formula	case	method	remark	result
scission of surface-bound COOH into surface-bound CO and OH on Ru(0001)	-	RPBE//rev-vdW-DF2	-	activation barrier from the adsorbed reactant 0.43 eV
breakdown of Ti(NH2)(HI)I2 already adsorbed on N/Ti-terminated TiN(100) into Ti(NH2)I2* and HI*	-	optB88-vdW//rev-vdW-DF2	the same calculation in rev-vdW-DF2 missed its lab check; a bond is so stretched that an adsorbate may be little more than its pieces; the path may not begin at the reactant's pose	activation barrier from the adsorbed reactant 0.13 eV
reaction ZrBr4* → ZrBr3* + Br* on Si-terminated ZrSi2(021) (axes c < a < b)	-	RPBE//rev-vdW-DF2	-	activation barrier from the adsorbed reactant 0.18 eV; energy of the transition state relative to the gas-phase reactant 0.13 eV
CH2OH(ads) → CH2(ads) + OH(ads) on ScSi(010) (Sc/Si termination, cell axes c < a < b)	-	rev-vdW-DF2	this method missed its lab check	activation barrier from the adsorbed reactant 0.64 eV
elementary step CH3NH* + * → CH3* + NH* on Si-terminated TiSi2(111) in the C54 phase	-	optB88-vdW//rev-vdW-DF2	the same calculation in rev-vdW-DF2 missed its lab check	activation barrier from the adsorbed reactant 1.81 eV
Mo(CO)3* dissociation to Mo(CO)2* + CO* on β-Mo2N(001) (Mo/N termination)	-	rev-vdW-DF2	this method missed its lab check; the saddle has no imaginary mode on a rigid slab	activation barrier from the adsorbed reactant 0.27 eV
NH3* dissociation to NH2* + H* on C/Mo(321) with 9.0 C atoms/nm²	slab cell with a surface area of 1.11 nm²	optB88-vdW//rev-vdW-DF2	the same calculation in rev-vdW-DF2 missed its lab check on clean surfaces' barriers; the surface itself rearranges; the search may have missed a lower arrangement of the layer; may include a further rebuilding of the surface	activation barrier from the adsorbed reactant 0.99 eV; energy of the transition state less that on the clean surface, both relative to the gas 0.14 eV
decomposition of *CCC to *C2 and *C over CsCl-type RuSi(110) with mixed Ru/Si termination	-	optB88-vdW//rev-vdW-DF2	the same calculation in rev-vdW-DF2 missed its lab check; the barrier may be too low, as DFT didn't follow the whole path	activation barrier from the adsorbed reactant 1.77 eV
breakdown of Ir(CO)3 already adsorbed on Al/Ir-terminated IrAl(110) into Ir(CO)2* and CO*	-	RPBE//rev-vdW-DF2	-	activation barrier from the adsorbed reactant 0.10 eV
the reaction CH3OH* → CH3O* + H* on Si-terminated hexagonal MoSi2(10-11)	-	optB88-vdW//rev-vdW-DF2	the same calculation in rev-vdW-DF2 missed its lab check	activation barrier from the adsorbed reactant 0.38 eV; energy of the transition state relative to the gas-phase reactant -0.26 eV
scission of SiHCl2* into SiCl2* and H* on the (100) face of the δ phase of Ni2Si terminated by Ni (axes b < a < c)	-	RPBE//rev-vdW-DF2	-	activation barrier from the adsorbed reactant 0.25 eV
F–P bond scission of PF* to F* + P* over the Al/Ni termination of NiAl(110)	-	optB88-vdW//rev-vdW-DF2	the same calculation in rev-vdW-DF2 missed its lab check; the saddle is mainly another motion than the bond's breaking	activation barrier from the adsorbed reactant 0.53 eV
reaction RhCp(CO)2* → RhCp(CO)* + CO* on Rh(111) precovered with 1.3 (Cp) per nm²	slab cell with a surface area of 1.57 nm²	optB88-vdW//rev-vdW-DF2	the same calculation in rev-vdW-DF2 missed its lab check on clean surfaces' barriers; it may split as it lands	activation barrier from the adsorbed reactant 0.12 eV
breakdown of CH3CH already adsorbed on Co/Si-terminated CoSi(100) into CH3* and CH*	-	r²SCAN+rVV10//rev-vdW-DF2	the same calculation in rev-vdW-DF2 missed its lab check; the slab's lower magnetic state isn't used	activation barrier from the adsorbed reactant 1.24 eV
TiBr2(ads) → TiBr(ads) + Br(ads) on Al-terminated Al3Ti(110)	-	rev-vdW-DF2	this method missed its lab check; the program warned about an electronic state	activation barrier from the adsorbed reactant 0.73 eV
reaction AlH3(N(CH3)3)* → AlH3* + N(CH3)3* on Ir(111) precovered with 11.6 F per nm²	slab cell with a surface area of 1.03 nm²	rev-vdW-DF2	this method missed its lab check on clean surfaces' barriers; it may split as it lands; only an estimate, as no saddle converged	activation barrier from the adsorbed reactant 2.87 eV
CH3CH2OH* → CH3CH2O* + H* on Ni(111)	-	r²SCAN+rVV10//rev-vdW-DF2	the same calculation in rev-vdW-DF2 missed its lab check	activation barrier from the adsorbed reactant 0.93 eV; energy of the transition state relative to the gas-phase reactant 0.09 eV
the reaction SiClOH* → OH* + SiCl* on Si-terminated tetragonal WSi2(112)	-	RPBE//rev-vdW-DF2	-	activation barrier from the adsorbed reactant 0.44 eV
elementary step Rh(C2H5)F2* → Rh(C2H5)F* + F* at the Al/Rh-terminated (110) surface of RhAl	-	optB88-vdW//rev-vdW-DF2	the same calculation in rev-vdW-DF2 missed its lab check	activation barrier from the adsorbed reactant 0.41 eV
the reaction CH2NH2* → CH2* + NH2* on Si-terminated MnP-type RhSi(011) (axes b < a < c)	-	optB88-vdW//rev-vdW-DF2	the same calculation in rev-vdW-DF2 missed its lab check	activation barrier from the adsorbed reactant 0.83 eV
reaction CH3CH(CH3)NC(CH3)(O)NCH(CH3)CH3* → iPr-amd* + O* on Co(0001)	iPr-amd: N,N'-diisopropylacetamidinate	optB88-vdW//rev-vdW-DF2	the same calculation in rev-vdW-DF2 missed its lab check	activation barrier from the adsorbed reactant 0.13 eV
TaNF3* decomposition to TaF3* + N* on the N termination of ε-TaN(10-11)	-	RPBE//rev-vdW-DF2	-	activation barrier from the adsorbed reactant 3.84 eV
surface reaction SiICH3(a) → CH3(a) + SiI(a) over Si-terminated PtSi(011) (axes b < a < c)	-	optB88-vdW//rev-vdW-DF2	the same calculation in rev-vdW-DF2 missed its lab check	activation barrier from the adsorbed reactant 1.19 eV
NH_ads → H_ads + N_ads on the (111) surface of copper	-	optB88-vdW//rev-vdW-DF2	the same calculation in rev-vdW-DF2 missed its lab check	activation barrier from the adsorbed reactant 2.15 eV